Computed values

| Formula | Symmetry | Theory | Calculated energy gap [eV] |
|---|---|---|---|
| C10H21ClCuN3Si | P-1 | HSE | 5.0 |
| Na3Eu3Bi2Sb | P-62m | r2SCAN+rVV10 | 0.3 |
| Rh3S4 | Fd-3m | HSE | 0.6 |
| Rb2CuAuF6 | I4/mmm | r²SCAN | 0.7 |